Ti₂HfSiC₄ (space group P3m1, no. 156)
functional: TASK
hole eff. mass (directional harmonic avg.): 1.176 m_0

MgPb₂S₂Se (space group P-3m1, no. 164)
functional: r2SCAN meta-GGA
hole eff. mass (directional harmonic avg.): 0.256 m_0

Ag2InAlS2Se2 (space group C2)
functional: r2SCAN meta-GGA
remark: doubtful
hole eff. mass (directional harmonic avg.): 0.613 m_0

MgSc2O4 (space group R3m)
functional: DFT-LDA
hole eff. mass (directional harmonic avg.): 3.113 m_0

Al₂Ga₂InP₅ (space group I-4m2, no. 119)
functional: TASK
hole eff. mass (directional harmonic avg.): 0.334 m_0

SnMoO₄ (space group P2₁3, no. 198)
functional: r2SCAN+rVV10
hole eff. mass (directional harmonic avg.): 2.529 m_0

Zn₂HgMgS₄ (space group R3m, no. 160)
functional: r2SCAN+rVV10
hole eff. mass (directional harmonic avg.): 0.493 m_0

Ga₂ZnSrO₅ (space group C2, no. 5)
functional: MVS
hole eff. mass (directional harmonic avg.): 2.184 m_0

PbZn₂GeP₄ (space group I-4, no. 82)
functional: GLLB-SC
hole eff. mass (directional harmonic avg.): 0.145 m_0

SnSc₂SeS₃ (space group Cm, no. 8)
functional: r2SCAN meta-GGA
hole eff. mass (directional harmonic avg.): 0.585 m_0
maximum phonon frequency at Γ (simulation cell): 317.0 cm^-1
ΔE_mix vs. C2/m Sc₂SnSe₄ and C2/m Sc₂SnS₄: -3.473 meV per atom

CaBa₄Se₅ (space group I4/mmm, no. 139)
functional: LDA (VWN)
hole eff. mass (directional harmonic avg.): 0.480 m_0

SiGe3S6Se2 (space group P1)
functional: r2SCAN+D3(BJ)
hole eff. mass (directional harmonic avg.): 1.733 m_0
maximum phonon frequency at Γ (simulation cell): 551.4 cm^-1
ΔE_mix vs. Cm Si₂S₃Se and Cm Ge₂S₃Se: 2.791 meV per atom

TaNi₂PO₇ (space group Cm, no. 8)
functional: GGA-PBEsol
remark: not the ground state
hole eff. mass (directional harmonic avg.): 3.899 m_0
Hill-averaged shear modulus GH: 44.83 GPa
aggregate Young's modulus Y (VRH): 120.4 GPa
highest spin moment of any atom: 1.585 Bohr magnetons
polycrystalline Poisson's ratio ν (Hill average): 0.343
polycrystalline longitudinal elastic wave velocity vl: 5.733 km s⁻¹

BaSnS3 (space group C2/m)
functional: r2SCAN meta-GGA
remark: doubtful
hole eff. mass (directional harmonic avg.): 0.646 m_0

CaSr₂BN₃ (space group P4/mmm, no. 123)
functional: r2SCAN meta-GGA
hole eff. mass (directional harmonic avg.): 0.672 m_0

Ag₂SrSe₂ (space group I4/mmm, no. 139)
functional: MN15-L
hole eff. mass (directional harmonic avg.): 0.534 m_0